PET-OMat-S (machine-learned potential) run on GaAl2P3 in P3m1, Ge substituting for Ga (site 2 of 2), 1 in 8 finished: substitution energy = 1.08 eV
HSE06 hybrid DFT run on YAlO3, (010) film, about 11 Å thick (on the ordered crystal's own axes), with Se for the outermost O finished: theoretical band gap = 1.76 eV
MACE-MPA-0 (machine-learned potential) run on AlNaO6Pb2 in #146, Li_Na defect, 1 in 4 finished: substitution energy = -0.51 eV
HSE06 hybrid DFT run on picotpaulite (Fe2S3Tl), neutral Va_S defect (4-fold site), 24-atom cell finished: largest spin moment on one atom = 3.412 μB
DFT (PBEsol) run on AsGaIn5NP4 in #146 finished: volume = 22.9 Å³ per atom
PBE0 run on NbO4V in #51 finished: theoretical gap between filled and empty levels = 2.401 eV, largest spin moment on one atom = 1.518 μB
HSE06 hybrid DFT run on In4P4SZn in #160, (11-20) facet, 8.2 Å film finished: electron affinity = 3.70 eV
HSE06+D3(BJ) run on HfPd2Te6 in #164, Pt_Pd defect, 1 in 8 finished: density of states within about 0.4 eV of the Fermi level = 0.342 states/eV per atom